| Crystal | Space group | System | Method | Remark | Energy relative to the Cmmm order [meV/atom] |
|---|---|---|---|---|---|
| Mg4S2SeTe | Imma, No. 74 | ordered, space group Imma, 46% unlike pairs | GGA-PBEsol | - | -24.12 |
| Ge3SiO8 | Imm2 | - | rigid-ion Morse (force field) | - | 0.357 |
| NbTi | R-3m, No. 166 | - | GGA-PBE | doubtful: it includes the strain energy of another functional's geometry | 11.79 |
| GeSi3O8 | Imm2, No. 44 | - | PW91 | doubtful: it includes the strain energy of another functional's geometry | 2.791 |